Simulation summary

[DFT (PBEsol)] Li2MgGa intermetallic (space group F-43m, #216): electron-phonon resistivity at 300 K along the direction of highest conductivity = 9.19 μΩ cm, maximum-to-minimum directional resistivity ratio = 1.00, phonon-limited electrical resistivity at 77 K from the Ziman formula = 1.32 μΩ cm, phonon-limited temperature coefficient of resistivity α (300 K) = 0.38 % per K, Drude scattering time τ at 300 K = 13.3 fs, DFT-PBEsol intraband plasma frequency = 6.32 eV
[DFT (PBEsol)] L12 LaPd3 (space group Pm-3m, #221): electron-phonon resistivity at 300 K along the direction of highest conductivity = 7.44 μΩ cm, maximum-to-minimum directional resistivity ratio = 1.00, phonon-limited electrical resistivity at 77 K from the Ziman formula = 1.42 μΩ cm, phonon-limited temperature coefficient of resistivity α (300 K) = 0.35 % per K, Drude scattering time τ at 300 K = 31.4 fs, DFT-PBEsol intraband plasma frequency = 4.58 eV
[DFT (PBEsol)] Lu2Os intermetallic (space group I4/mmm, #139): electron-phonon resistivity at 300 K along the direction of highest conductivity = 6.45 μΩ cm, maximum-to-minimum directional resistivity ratio = 2.06
[DFT (PBEsol)] ThFe2 intermetallic (space group Fd-3m, #227): electron-phonon resistivity at 300 K along the direction of highest conductivity = 54.19 μΩ cm, mean spin polarisation of the phonon-limited current = 44 %, magnitude of the average transport spin polarization (electron–phonon scattering only) = 44 %, maximum current spin polarization in any direction (electron–phonon scattering only) = 44 %
[DFT (PBEsol)] Sc3WC4 (space group I4/mmm): electron-phonon resistivity at 300 K along the direction of highest conductivity = 17.38 μΩ cm, maximum-to-minimum directional resistivity ratio = 1.19, resistivity of a square wire of width 8 nm at 300 K = 30.7 μΩ cm
[DFT (PBEsol)] δ-Ni2Al3 (space group P-3m1): electron-phonon resistivity at 300 K along the direction of highest conductivity = 4.72 μΩ cm, maximum-to-minimum directional resistivity ratio = 1.40, phonon-limited electrical resistivity at 77 K from the Ziman formula = 0.44 μΩ cm, phonon-limited temperature coefficient of resistivity α (300 K) = 0.41 % per K, Drude scattering time τ at 300 K = 32.6 fs, DFT-PBEsol intraband plasma frequency = 5.36 eV
[DFT (PBEsol)] BaPd2Ge (space group Pmmn): electron-phonon resistivity at 300 K along the direction of highest conductivity = 14.52 μΩ cm, maximum-to-minimum directional resistivity ratio = 18.53, phonon-limited electrical resistivity at 77 K from the Ziman formula = 4.81 μΩ cm, phonon-limited temperature coefficient of resistivity α (300 K) = 0.35 % per K, Drude scattering time τ at 300 K = 14.9 fs, DFT-PBEsol intraband plasma frequency = 3.73 eV
[r2SCAN meta-GGA] Ti3B4C (space group R-3m): electron-phonon resistivity at 300 K along the direction of highest conductivity = 6.52 μΩ cm, maximum-to-minimum directional resistivity ratio = 1.09, electrical resistivity due to phonon scattering at 77 K, calculated with Ziman's formula and the r2SCAN functional = 0.17 μΩ cm, temperature coefficient of resistivity (TCR) due to electron-phonon scattering at 300 K, calculated with r2SCAN = 0.556 % per K, τ_Drude (300 K, r2SCAN) = 52.8 fs, Drude plasma frequency calculated with r2SCAN = 3.72 eV
[DFT (PBEsol)] Y2AlSi2 (space group Immm): electron-phonon resistivity at 300 K along the direction of highest conductivity = 16.64 μΩ cm, maximum-to-minimum directional resistivity ratio = 2.48, resistivity of a square wire of width 8 nm at 300 K = 26.6 μΩ cm
[DFT (PBEsol)] cubic antiperovskite La3AlN: electron-phonon resistivity at 300 K along the direction of highest conductivity = 32.25 μΩ cm, maximum-to-minimum directional resistivity ratio = 1.00, phonon-limited electrical resistivity at 77 K from the Ziman formula = 5.76 μΩ cm, phonon-limited temperature coefficient of resistivity α (300 K) = 0.361 % per K, Drude scattering time τ at 300 K = 10.6 fs, DFT-PBEsol intraband plasma frequency = 3.78 eV
[r2SCAN meta-GGA] lanthanum aluminum iodide (La2Al2I) (space group P63/mmc, #194): electron-phonon resistivity at 300 K along the direction of highest conductivity = 23.05 μΩ cm, maximum-to-minimum directional resistivity ratio = 10.16, electrical resistivity due to phonon scattering at 77 K, calculated with Ziman's formula and the r2SCAN functional = 6.01 μΩ cm, temperature coefficient of resistivity (TCR) due to electron-phonon scattering at 300 K, calculated with r2SCAN = 0.36 % per K, τ_Drude (300 K, r2SCAN) = 18.0 fs, Drude plasma frequency calculated with r2SCAN = 2.87 eV
[DFT (PBEsol)] HfH (space group R-3m): electron-phonon resistivity at 300 K along the direction of highest conductivity = 33.70 μΩ cm, maximum-to-minimum directional resistivity ratio = 1.25, phonon-limited electrical resistivity at 77 K from the Ziman formula = 6.95 μΩ cm, phonon-limited temperature coefficient of resistivity α (300 K) = 0.38 % per K, Drude scattering time τ at 300 K = 6.5 fs, DFT-PBEsol intraband plasma frequency = 4.56 eV
[DFT (PBEsol)] PdPtCu2 intermetallic (space group P-6m2, #187): electron-phonon resistivity at 300 K along the direction of highest conductivity = 3.02 μΩ cm, maximum-to-minimum directional resistivity ratio = 1.76, phonon-limited electrical resistivity at 77 K from the Ziman formula = 0.56 μΩ cm, phonon-limited temperature coefficient of resistivity α (300 K) = 0.36 % per K, Drude scattering time τ at 300 K = 32.6 fs, DFT-PBEsol intraband plasma frequency = 6.52 eV
[DFT (PBEsol)] LiRhIn2 (space group Fm-3m): electron-phonon resistivity at 300 K along the direction of highest conductivity = 8.50 μΩ cm, maximum-to-minimum directional resistivity ratio = 1.00, phonon-limited electrical resistivity at 77 K from the Ziman formula = 1.63 μΩ cm, phonon-limited temperature coefficient of resistivity α (300 K) = 0.353 % per K, Drude scattering time τ at 300 K = 11.7 fs, DFT-PBEsol intraband plasma frequency = 7.03 eV
[r2SCAN meta-GGA] calcium rhodium phosphide (CaRh2P2) (space group I4/mmm, #139): electron-phonon resistivity at 300 K along the direction of highest conductivity = 36.47 μΩ cm
[DFT (PBEsol)] ScPt2Ga intermetallic (space group P63/mmc, #194): electron-phonon resistivity at 300 K along the direction of highest conductivity = 21.82 μΩ cm, maximum-to-minimum directional resistivity ratio = 1.82, phonon-limited electrical resistivity at 77 K from the Ziman formula = 4.60 μΩ cm, phonon-limited temperature coefficient of resistivity α (300 K) = 0.35 % per K, Drude scattering time τ at 300 K = 8.6 fs, DFT-PBEsol intraband plasma frequency = 4.71 eV
[DFT (PBEsol)] lithium ruthenium phosphide (LiRuP) (space group P4/nmm, #129): electron-phonon resistivity at 300 K along the direction of highest conductivity = 15.67 μΩ cm, maximum-to-minimum directional resistivity ratio = 6.44, phonon-limited electrical resistivity at 77 K from the Ziman formula = 2.98 μΩ cm, phonon-limited temperature coefficient of resistivity α (300 K) = 0.38 % per K, Drude scattering time τ at 300 K = 18.6 fs, DFT-PBEsol intraband plasma frequency = 3.47 eV
[DFT (PBEsol)] scandium iridium germanide (ScIrGe) (space group Pnma, #62): electron-phonon resistivity at 300 K along the direction of highest conductivity = 65.26 μΩ cm, maximum-to-minimum directional resistivity ratio = 2.08, phonon-limited electrical resistivity at 77 K from the Ziman formula = 14.02 μΩ cm, phonon-limited temperature coefficient of resistivity α (300 K) = 0.363 % per K, Drude scattering time τ at 300 K = 15.7 fs, DFT-PBEsol intraband plasma frequency = 1.90 eV
[r2SCAN meta-GGA] Sc2TcAg2 intermetallic (space group I4/mmm, #139): electron-phonon resistivity at 300 K along the direction of highest conductivity = 10.80 μΩ cm, maximum-to-minimum directional resistivity ratio = 5.14, electrical resistivity due to phonon scattering at 77 K, calculated with Ziman's formula and the r2SCAN functional = 3.86 μΩ cm, temperature coefficient of resistivity (TCR) due to electron-phonon scattering at 300 K, calculated with r2SCAN = 0.36 % per K, τ_Drude (300 K, r2SCAN) = 11.6 fs, Drude plasma frequency calculated with r2SCAN = 4.26 eV
[DFT (PBEsol)] Ti2W3Tc (space group P4/mmm): electron-phonon resistivity at 300 K along the direction of highest conductivity = 6.89 μΩ cm, maximum-to-minimum directional resistivity ratio = 1.80, phonon-limited electrical resistivity at 77 K from the Ziman formula = 1.00 μΩ cm, phonon-limited temperature coefficient of resistivity α (300 K) = 0.38 % per K, Drude scattering time τ at 300 K = 15.3 fs, DFT-PBEsol intraband plasma frequency = 6.28 eV
[DFT (PBEsol)] lithium nickel phosphide (LiNi2P2) (space group I4/mmm, #139): electron-phonon resistivity at 300 K along the direction of highest conductivity = 17.02 μΩ cm, maximum-to-minimum directional resistivity ratio = 1.20, phonon-limited electrical resistivity at 77 K from the Ziman formula = 2.52 μΩ cm, phonon-limited temperature coefficient of resistivity α (300 K) = 0.39 % per K, Drude scattering time τ at 300 K = 12.4 fs, DFT-PBEsol intraband plasma frequency = 4.53 eV
[DFT (PBEsol)] CrB-type SrGe: electron-phonon resistivity at 300 K along the direction of highest conductivity = 21.63 μΩ cm, maximum-to-minimum directional resistivity ratio = 3.93, phonon-limited electrical resistivity at 77 K from the Ziman formula = 6.51 μΩ cm, phonon-limited temperature coefficient of resistivity α (300 K) = 0.35 % per K, Drude scattering time τ at 300 K = 17.4 fs, DFT-PBEsol intraband plasma frequency = 2.80 eV
[DFT (PBEsol)] YAl2C2 (space group P-3m1): electron-phonon resistivity at 300 K along the direction of highest conductivity = 8.30 μΩ cm, maximum-to-minimum directional resistivity ratio = 17.41, phonon-limited electrical resistivity at 77 K from the Ziman formula = 1.05 μΩ cm, phonon-limited temperature coefficient of resistivity α (300 K) = 0.441 % per K, Drude scattering time τ at 300 K = 16.8 fs, DFT-PBEsol intraband plasma frequency = 4.91 eV
[r2SCAN meta-GGA] RaNi2Ge (space group P63/mmc): electron-phonon resistivity at 300 K along the direction of highest conductivity = 16.60 μΩ cm, maximum-to-minimum directional resistivity ratio = 11.56, electrical resistivity due to phonon scattering at 77 K, calculated with Ziman's formula and the r2SCAN functional = 4.59 μΩ cm, temperature coefficient of resistivity (TCR) due to electron-phonon scattering at 300 K, calculated with r2SCAN = 0.35 % per K, τ_Drude (300 K, r2SCAN) = 8.7 fs, Drude plasma frequency calculated with r2SCAN = 4.85 eV